First-principles data

According to PBEsol+DMFT, tetragonal Ru2FeAl (P4/mmm) has a largest lasting magnetic moment of any d shell in the paramagnetic regime of 2.419 μB and a maximum instantaneous local moment of a d shell of 2.697 μB.